Q: What does r2SCAN meta-GGA give for Ti4SnPN2 in P-6m2, no. 187?
A: The density of states within about 0.2 eV of the Fermi level is 0.526 states/eV per atom.

Task: estimate the DFT (PBEsol) result for the (110) face of TiPd2Zn3 in P4mm, no. 99 (9.0 Å thick layer) (remark: doubtful).
Answer: density of states within about 0.2 eV of the Fermi level 0.643 states/eV per atom

Task: estimate the HSE06 hybrid DFT result for Pt5PdZn4 in P4/mmm, no. 123.
Answer: density of states within about 0.2 eV of the Fermi level 0.297 states/eV per atom

Q: What does DFT (PBEsol) give for the (100) face of LaRuIrB2 in I-4m2, no. 119 (7.8 Å thick layer)?
A: The density of states within about 0.2 eV of the Fermi level is 0.508 states/eV per atom.

Task: estimate the r2SCAN+D3(BJ) result for the (100) surface of Rb3O4F in I4/mmm (6.1 Å film).
Answer: density of states within about 0.2 eV of the Fermi level 1.707 states/eV per atom

Q: What does HSEsol give for the (101) surface of Ti4CoBi2 in I4/mcm (6.5 Å film)?
A: The density of states within about 0.2 eV of the Fermi level is 0.579 states/eV per atom.

Task: estimate the r2SCAN meta-GGA result for the (001) face of Co2Ni in I4_1/amd, no. 141 (10.3 Å thick layer).
Answer: density of states within about 0.2 eV of the Fermi level 0.823 states/eV per atom and largest spin moment on one atom 2.009 μB

Q: What does HSE06 hybrid DFT give for the (11-20) surface of MnFePdNi in P3m1 (5.1 Å film)?
A: The density of states within about 0.2 eV of the Fermi level is 0.197 states/eV per atom, the spin polarisation near the Fermi level is 20.13 % and the largest spin moment on one atom is 4.143 μB.

Task: estimate the r2SCAN+SOC result for the (101) face of Ti2WGe2 in P4/mbm, no. 127 (12.3 Å thick layer).
Answer: density of states within about 0.2 eV of the Fermi level 0.547 states/eV per atom

Task: estimate the r2SCAN+SOC result for Hf2ZnN in R-3m, no. 166.
Answer: density of states within about 0.2 eV of the Fermi level 0.354 states/eV per atom and mean Fermi velocity 4.855 10⁵ m/s

Task: estimate the GAM result for the (110) face of Mg3ScNi4 in P4/mmm, no. 123 (6.5 Å thick layer).
Answer: density of states within about 0.2 eV of the Fermi level 0.612 states/eV per atom

Task: estimate the r2SCAN meta-GGA result for the (100) face of HfZrNb2Sn2 in I4mm, no. 107 (4.0 Å thick layer).
Answer: density of states within about 0.2 eV of the Fermi level 1.292 states/eV per atom

Q: What does DFT (PBEsol) give for the (10-10) surface of ScRu3Sn2 in P-3m1 (7.8 Å film)?
A: The density of states within about 0.2 eV of the Fermi level is 0.791 states/eV per atom.

Q: What does EV93 give for the (100) surface of Y2Au2Bi in P4/mbm (11.8 Å film) (remark: doubtful)?
A: The density of states within about 0.2 eV of the Fermi level is 0.678 states/eV per atom.

Q: What does r2SCAN meta-GGA give for the (101) face of Ga2Sn2Bi in I4/mmm, no. 139 (11.2 Å thick layer)?
A: The density of states within about 0.2 eV of the Fermi level is 0.432 states/eV per atom.

Q: What does HSE12 give for LaRhSn2 in Cmcm?
A: The density of states within about 0.2 eV of the Fermi level is 0.337 states/eV per atom.

Task: estimate the DFT (PBEsol) result for the (100) face of LiEuO2 in Pnma, no. 62 (16.9 Å thick layer).
Answer: density of states within about 0.2 eV of the Fermi level 1.141 states/eV per atom, spin polarisation near the Fermi level 100 % and largest spin moment on one atom 6.073 μB

Q: What does HSE06 hybrid DFT give for PtAg3Zn4 in P4/mmm, no. 123?
A: The density of states within about 0.2 eV of the Fermi level is 0.255 states/eV per atom.

Q: What does DFT-LDA give for the (110) face of HfTiNbSi6 in Imm2, no. 44 (9.1 Å thick layer)?
A: The density of states within about 0.2 eV of the Fermi level is 0.547 states/eV per atom.

Task: estimate the vdW-DF-C09 result for CaPdCuZn in R3m, no. 160.
Answer: density of states within about 0.2 eV of the Fermi level 0.404 states/eV per atom and mean Fermi velocity 7.882 10⁵ m/s

Q: What does HSE06 hybrid DFT give for the (110) face of Ti6C3N2 in C2/m, no. 12 (8.7 Å thick layer)?
A: The density of states within about 0.2 eV of the Fermi level is 0.365 states/eV per atom.

Q: What does DFT-LDA give for Pd4AuIn in C2/m?
A: The density of states within about 0.2 eV of the Fermi level is 0.499 states/eV per atom.

Q: What does DFT-LDA give for the (11-20) surface of Zr3C2 in R-3m (5.0 Å film)?
A: The density of states within about 0.2 eV of the Fermi level is 0.772 states/eV per atom.

Task: estimate the DFT (PBEsol) result for the (110) face of Hf4MoPd3 in P4/mmm, no. 123 (11.5 Å thick layer).
Answer: density of states within about 0.2 eV of the Fermi level 0.974 states/eV per atom

Q: What does r2SCAN+D3(BJ) give for VSnSSe3 in Pm, no. 6?
A: The density of states within about 0.2 eV of the Fermi level is 0.392 states/eV per atom, the spin polarisation near the Fermi level is 61.61 % and the largest spin moment on one atom is 1.345 μB.

Task: estimate the DFT (PBEsol) result for the (100) face of PtNi2Cu5 in I4/mmm, no. 139 (3.6 Å thick layer).
Answer: density of states within about 0.2 eV of the Fermi level 1.242 states/eV per atom, spin polarisation near the Fermi level -56.79 % and largest spin moment on one atom 0.503 μB

Task: estimate the HSE06 hybrid DFT result for the (001) face of CrAl8 in I4/mmm, no. 139 (7.8 Å thick layer).
Answer: density of states within about 0.2 eV of the Fermi level 0.356 states/eV per atom and largest spin moment on one atom 4.005 μB

Task: estimate the DFT-LDA result for the (10-10) face of Y3Cu2In3 in P-62m, no. 189 (6.5 Å thick layer) (remark: doubtful).
Answer: density of states within about 0.2 eV of the Fermi level 1.083 states/eV per atom

Task: estimate the vdW-DF3-opt1 result for the (10-10) face of Sc2ZrO in P6_3/mmc, no. 194 (10.9 Å thick layer).
Answer: density of states within about 0.2 eV of the Fermi level 1.028 states/eV per atom

Task: estimate the r2SCAN-L result for B19 TiPt in Pmma, no. 51.
Answer: density of states within about 0.2 eV of the Fermi level 0.964 states/eV per atom and mean Fermi velocity 3.509 10⁵ m/s

Q: What does HSE06 hybrid DFT give for a (110) film of Sc2HfGa (about 9 Å thick (on the ordered crystal's own axes), with Al for the outermost Ga)?
A: The density of states within about 0.2 eV of the Fermi level is 0.843 states/eV per atom.

Q: What does WC give for the (11-20) face of Co4NiCu2 in R3m, no. 160 (6.1 Å thick layer)?
A: The density of states within about 0.2 eV of the Fermi level is 1.096 states/eV per atom, the spin polarisation near the Fermi level is -69.98 % and the largest spin moment on one atom is 1.921 μB.